Computed values

Na2AgAsS4 in I-4 by r2SCAN+SOC → valence spin splitting 0.00 meV, conduction spin splitting 0.00 meV
orthorhombic Ge$_{2}$N$_{3}$Na in Cmc2$_{1}$, orthorhombic by r2SCAN+SOC → valence spin splitting 5 meV, conduction spin splitting 0.00 meV
monoclinic IO$_{7}$PPb$_{2}$ in P2$_{1}$/c, monoclinic by r2SCAN+SOC → valence spin splitting 0.00 meV, valence spin splitting coefficient α 0.00 eV Å, conduction spin splitting 0.00 meV, conduction spin splitting coefficient α 0.00 eV Å
triclinic Bi$_{2}$Mo$_{2}$O$_{13}$Te$_{2}$ in P$\bar{1}$, triclinic by r2SCAN+SOC → valence spin splitting 0.00 meV, valence spin splitting coefficient α 0.00 eV Å, conduction spin splitting 0.00 meV, conduction spin splitting coefficient α 0.00 eV Å
monoclinic Cl$_{4}$CsHgTl in P2$_{1}$/m, monoclinic by r2SCAN+SOC → valence spin splitting 0.00 meV, valence spin splitting coefficient α 0.00 eV Å, conduction spin splitting 0.00 meV, conduction spin splitting coefficient α 0.00 eV Å
SrLaScO4 in I4mm by r2SCAN+SOC → valence spin splitting 32 meV, conduction spin splitting 0.00 meV
monoclinic AgCl$_{5}$Rb$_{6}$ in C2/m, monoclinic by r2SCAN+SOC → valence spin splitting 0.00 meV, valence spin splitting coefficient α 0.00 eV Å, conduction spin splitting 0.00 meV, conduction spin splitting coefficient α 0.00 eV Å
tetragonal CsO$_{4}$RbU in I4mm, tetragonal by r2SCAN+SOC → valence spin splitting 0.00 meV, valence spin splitting coefficient α 0.07 eV Å, conduction spin splitting 0.00 meV
Cs3As in P63cm by r2SCAN+SOC → valence spin splitting 0.00 meV, conduction spin splitting 0.00 meV
AcZnTaO5 in C2/c by r2SCAN+SOC → valence spin splitting 0.00 meV, valence spin splitting coefficient α 0.00 eV Å, conduction spin splitting 0.00 meV, conduction spin splitting coefficient α 0.00 eV Å
CdCN3H6Br3 in C2/c by r2SCAN+SOC → valence spin splitting 0.00 meV, valence spin splitting coefficient α 0.00 eV Å, conduction spin splitting 0.00 meV, conduction spin splitting coefficient α 0.00 eV Å
monoclinic K$_{3}$O$_{6}$SbSr$_{2}$ in C2/m, monoclinic by r2SCAN+SOC → valence spin splitting 0.00 meV, valence spin splitting coefficient α 0.00 eV Å, conduction spin splitting 0.00 meV, conduction spin splitting coefficient α 0.00 eV Å